[SCAN] Sb2S3 (antimony sulfide) (space group R-3m), ultrathin sheet, 3 layers thick: calculated lowest direct band-gap energy E_dir = 0.498 eV; vs experimental value: bulk Sb2S3 (Pnma): smallest direct gap 1.72 eV (single crystal, direct, optical absorption)
[PBE+D3(BJ)] tetragonal barium tetrafluorostannate, ultrathin sheet, 2 layers thick: calculated lowest direct band-gap energy E_dir = 3.419 eV
[HSE06@PBE] In2TeSe (space group C2/m), ultrathin sheet, 1L: calculated lowest direct band-gap energy E_dir = 1.989 eV
[HSE06@PBE] Cs2S3 (dicesium trisulfide) (space group Cmc21): calculated lowest direct band-gap energy E_dir = 2.456 eV